DFT-r2SCAN gives a (001)-oriented surface of LaCoSb2 in P4/nmm (top layer La, then Sb) an electron work function of 2.29 eV.